DFT results

PET-MAD-S 1.6 (machine-learned potential) run on V₂Se₅ (No. 139) (remark: without LO-TO splitting) finished: top zone-centre optical mode = 291 cm-1
rev-vdW-DF2 run on K₃BaSe₂I (No. 123), in the K₃BaSe₂Br lattice (remark: without LO-TO splitting) finished: top zone-centre optical mode = 166 cm-1